- cubic Cu [No. 225], stretched equally in all directions within (111), thickness unconstrained: r2SCAN (remark: past the first instability in r2SCAN) separation r(Cu–Cu) of the neighboring atoms pulled apart most when biaxially strained by 12% 2.830 Å, separation r(Cu–Cu) of the neighboring atoms pulled apart most when biaxially strained by 14% 2.880 Å, separation r(Cu–Cu) of the neighboring atoms pulled apart most when biaxially strained by 16% 2.931 Å, separation r(Cu–Cu) of the neighboring atoms pulled apart most when biaxially strained by 18% 2.982 Å